Calculated properties

compound & system & method & remark & quadrupole coupling C_Q of ¹⁷O [MHz] \\
\hline
amorphous InGaZnO4 & O atom (bonded to 1 In, 1 Ga and 1 Zn; 2.22 Å from the defect) at interstitial H (charge -1; as a hydroxyl; nearest metals In at 2.5 Å, In at 2.5 Å, In at 2.6 Å, Zn at 2.9 Å and Ga at 3.1 Å) & HSE06 on r²SCAN geometries & such values missed their lab check; a learned potential made the glass; metals trap two of the electrons, and in HSE06 such forms are almost never as stable as charge +1; includes a lasting rearrangement of the glass & 4.60 \\